First-principles data

clean m-HfO2(-111), F atom (in F3S; bonded to S, and to Hf of the surface; F-S 1.86 Å, F-surface Hf 2.26 Å) of reacted SF4 (split into F3S (on Hf and O) and F (on Hf)), θ = 0.76 nm⁻² / r2SCAN ΔSCF on r2SCAN+rVV10 geometries (remark: its lab check passed, but had no case like this; other products may be lower) / BE(F 1s) relative to E_vac of the surface prior to adsorption (single-line experimental calibration) 690.67 eV